First-principles data

TiURbO5 (C2/c, No. 15)
functional: r2SCAN+U
electron effective mass: 5.10 m_e

Hg2Ge2AsP3 (C2, No. 5)
functional: HSE06 + spin-orbit coupling
electron effective mass: 0.05 m_e

CuYb2BaO5 (Pnma, No. 62)
functional: r2SCAN meta-GGA
electron effective mass: 28.00 m_e

AmMn3Ba4O12 (R-3m, No. 166)
functional: r2SCAN+U
electron effective mass: 28.00 m_e

Ta3N5 (Cmcm, No. 63)
functional: r2SCAN meta-GGA
electron effective mass: 0.48 m_e

BaCs3Ge2Br9 (P-3m1, No. 164)
functional: r2SCAN+rVV10
electron effective mass: 0.61 m_e

LiNaB4O7 (Fdd2, No. 43)
functional: r2SCAN meta-GGA
electron effective mass: 0.65 m_e

PdBaF4 (Fddd, No. 70)
functional: r2SCAN meta-GGA
electron effective mass: 7.20 m_e

C5H11Cl2N3 (P21)
functional: r2SCAN+rVV10
electron effective mass: 3.80 m_e

HgAgCsSe2 (Cmme, No. 67)
functional: r2SCAN+rVV10
electron effective mass: 0.27 m_e

RhAuSr2O6 (C2/m, No. 12)
functional: r2SCAN meta-GGA
electron effective mass: 6.10 m_e

Pb2FePuO8 (Cmmm)
functional: r2SCAN meta-GGA
electron effective mass: 2.30 m_e

Ca2BeN2 (I4/mmm)
functional: r2SCAN meta-GGA
electron effective mass: 0.36 m_e

Al2Ba5Se8 (Cmce, No. 64)
functional: r2SCAN+rVV10
electron effective mass: 0.94 m_e

KCdGeP2 (P-1)
functional: r2SCAN+rVV10
electron effective mass: 0.67 m_e

NpHS (P-6m2, No. 187)
functional: r2SCAN meta-GGA
electron effective mass: 0.33 m_e

C11H17NO (C2, No. 5)
functional: r2SCAN+rVV10
electron effective mass: 7.30 m_e

TmPm2Cs3Te6 (C2/m, No. 12)
functional: r2SCAN+rVV10
electron effective mass: 0.47 m_e

Cu2Mg2Sr3As4 (P-3m1, No. 164)
functional: r2SCAN meta-GGA
electron effective mass: 0.73 m_e

KLiTiO3 (Cmcm)
functional: r2SCAN meta-GGA
electron effective mass: 2.10 m_e

CdS2O7 (P21/c)
functional: r2SCAN meta-GGA
electron effective mass: 0.67 m_e

Na4Bi3InS8 (R-3m)
functional: r2SCAN meta-GGA
electron effective mass: 0.36 m_e

ScCeNa2Cl8 (P2/m, No. 10)
functional: r2SCAN+U
electron effective mass: 8.70 m_e

NpFrTe2 (P63/mmc, No. 194)
functional: r2SCAN+rVV10
electron effective mass: 0.44 m_e